formula & system & theory & result \\
\hline
neutral complex [Zr(H2NSO3)(OH)3(H2O)3] in water & capped octahedral, singlet, ligand bound by 1 sulfuryl O; ligand, in any protonation state: sulfamate & ωB97M-V/SMD//B3LYP-D4 with no outer waters & IAO partial charge of Zr 1.72 e; H2NSO3 ligand charge (IAO) -0.66 e; IAO group charge averaged over the water ligands 0.15 e; average net charge per OH⁻ ligand from IAO population analysis -0.50 e; max q_IAO(H) 0.434 e \\
[Zr(NO3)(OH)(H2O)5]2+ (solvent: water) & dodecahedral, singlet, ligand bound by 2 O; ligand, in any protonation state: nitrate & ωB97M-V/SMD//B3LYP-D4 with no outer waters & IAO partial charge of Zr 1.81 e; NO3 ligand charge (IAO) -0.56 e; IAO group charge averaged over the water ligands 0.23 e; q_IAO(OH ligand) -0.37 e; max q_IAO(H) 0.454 e \\
aqueous [Zr(C6H5O7)(OH)(H2O)4] & square antiprismatic, singlet, ligand bound by 1 alcohol O and 2 carboxyl O, protonated at carboxyl O; ligand, in any protonation state: citrate & ωB97M-V/SMD//B3LYP-D4 with no outer waters & IAO partial charge of Zr 1.71 e; intrinsic atomic orbital charge on the citrate ligand -1.88 e; IAO group charge averaged over the water ligands 0.16 e; q_IAO(OH ligand) -0.49 e; max q_IAO(H) 0.437 e \\
aqueous species Zr(OH)5(H2O)⁻ & distorted octahedral, S = 0 & ωB97M-V/SMD//B3LYP-D4 with no outer waters & IAO partial charge of Zr 1.66 e; average net charge per OH⁻ ligand from IAO population analysis -0.56 e; net charge on the water ligand from IAO population analysis 0.13 e; max q_IAO(H) 0.427 e \\